Calculated properties

## CaAcReO$_6$ (P312, No. 149)
r²SCAN results
energy above the convex hull: 50 meV per atom
cohesive energy of the solid: 6.07 eV/atom
density ρ: 6.63 g/cm³
heat of formation with spin-orbit effects included: -2.701 eV/atom

## NiCu (Pnma, No. 62)
r²SCAN results
g(E$_F$): 0.79 per eV per atom

## Ba$_2$CeNpS$_6$ (P2$_1$/c, No. 14)
r²SCAN+rVV10 results
average Bader volume of Ba: 27.5 Å^3
average Bader volume of Ce: 18.2 Å^3
average Bader volume of Np: 18.7 Å^3
average Bader volume of S: 31.3 Å^3

## CsHo$_3$Te$_5$ (Pnma, No. 62)
r²SCAN+rVV10 results
mean Bader charge on cesium atoms: 0.80 e
mean Bader charge on holmium atoms: 1.78 e
mean Bader charge on tellurium atoms: -1.22 e

## Cu$_2$CdO$_4$ (I4$_1$/amd, No. 141)
r²SCAN results
hole effective mass in the ab plane: 3.9 m_e
hole effective mass along c: 2.8 m_e

## RuAlSi (P-1, No. 2)
r²SCAN results
colour parameter L*: 73
CIE 1976 a* coordinate: 0.00
CIELAB b*: -2
C*: 2

## AgNb2Te4 (Pm)
r²SCAN+rVV10 results
K$_0$: 56 GPa

## KAl(CO3)2 (R-3)
HSE results
calculated smallest valence-to-conduction band separation at the same k-point: 7.15 eV
calculated band-gap energy (incl. SOC): 6.78 eV

## LaFe (Fmmm)
r²SCAN+rVV10 results
formation enthalpy: 0.23 eV/atom

## NbMo$_5$ (Cmmm, No. 65)
r²SCAN results
ε′(633 nm): -1.5
imaginary permittivity ε″ at 633 nm: 30

## Sc5Mg2Rh2Cu (P4/mbm)
r²SCAN results
average Bader volume of Sc: 13.7 Å^3
average Bader volume of Mg: 16.4 Å^3
average Bader volume of Rh: 36.1 Å^3
average Bader volume of Cu: 30.1 Å^3

## Cr$_5$Al (Cmmm, No. 65)
r²SCAN results
energy above the convex hull: 16 meV per atom
cohesive energy of the solid: 3.58 eV/atom
density ρ: 5.97 g/cm³

## BaCa4Pd5 (P4/mmm)
r²SCAN results
average volume per atom: 22.8 Å³ per atom

## hexagonal Y2O2S (P-3m1)
HSE results
calculated VBM–CBM gap: 4.14 eV
lab value: band gap = 4.7 eV

## K$_3$Ca$_2$PuO$_6$ (C2/m, No. 12)
r²SCAN results
average volume per atom: 16.0 Å³ per atom

## C$_9$H$_9$N$_3$O$_6$RbS$_2$V (P-1, No. 2)
r²SCAN+rVV10 results
energy spacing of the two uppermost valence bands: 0.19 eV

## SmRu$_2$Ge$_2$ (I4/mmm, No. 139)
r²SCAN results
ε$_2$^inter(3 eV): 9.3
ε$_2$^inter(5 eV): 8.7

## CaYRh6B4 (Pmmm)
r²SCAN results
average Bader volume of Ca: 12.5 Å^3
average Bader volume of Y: 14.2 Å^3
average Bader volume of Rh: 16.5 Å^3
average Bader volume of B: 7.7 Å^3

## CaAu$_4$In$_5$ (C2/m, No. 12)
r²SCAN results
energy width ΔE of the hyperbolic window: 0.00 eV
average interband ε₂ between 800 and 2500 nm: 59

## La$_2$Ag$_3$In$_4$Al (P-4m2, No. 115)
r²SCAN results
lanthanum 5d density of states at the Fermi energy per eV per lanthanum atom: 0.89
lanthanum 4f density of states at the Fermi energy per eV per lanthanum atom: 0.097
silver 4d density of states at the Fermi energy per eV per silver atom: 0.066
indium 5s density of states at the Fermi energy per eV per indium atom: 0.032
indium 5p density of states at the Fermi energy per eV per indium atom: 0.40
aluminum 3p density of states at the Fermi energy per eV per aluminum atom: 0.18

## PtAu2Zn (P4mm)
r²SCAN results
ε′(633 nm): -12
imaginary permittivity ε″ at 633 nm: 11

## PdPt$_2$Cu$_3$ (P4/mmm, No. 123)
r²SCAN results
Fermi-level density of states g(E$_F$) in the presence of SOC: 0.68 per eV per atom

## zinc oxide (ZnO) (P6$_3$mc, No. 186)
r²SCAN with spin–orbit coupling results
r2SCAN-calculated gap including spin-orbit effects: 1.14 eV
lab value: ZnO (phase not stated): band gap = 3.37 eV (bulk literature value)

## Cu$_2$PdO$_4$ (P-1, No. 2)
HSE results
maximum absolute site-projected moment within Cu spheres: 0.70 μB